Computed values

## LaRuAs2 (No. 166)
DFT-PBEsol results
elastic-constant Debye temperature TD: 327.2 K

## Ta5Pb (No. 65)
DFT-HSE06 results
elastic-constant Debye temperature TD: 273.4 K